r2SCAN+rVV10 gives tetragonal (P42/nmc) Hf0.5Zr0.5O2 with Sc on 3.12% of the cation sites and F on 1.56% of the anion sites (stress-free, one quasi-random Zr16Hf15ScO63F cell) (remark: this method missed its lab check; functionals disagree widely) an average clamped static dielectric constant of 66.1, a lowest principal static dielectric constant at constant strain of 17.8, an intermediate principal static κ at fixed strain of 81.2 and a largest eigenvalue of the static dielectric tensor at fixed strain of 99.3.
DFT-PBEsol gives rutile TiO2 with 1 Bi for Ti and 1 Ta for Ti in 16 formula units (lowest arrangement found, stress-free, space group P1, the ideal rutile cell's axes a ≤ b, single domain at 0 K and fixed strain) (remark: the same calculation in r2SCAN+rVV10 missed its lab check; the rutile cell can't hold a distortion that may lower it; a very soft mode makes the permittivity uncertain along one axis; functionals disagree on how polar it is; the cell is polar, so this may be a frozen ferroelectric's response; undoped rutile TiO2 comes out much too soft) a directionally averaged static relative permittivity ε$_{r}$ of 321, a static dielectric constant along a of 181, a zero-frequency dielectric constant for E ∥ b of 170 and a static dielectric constant along c of 610.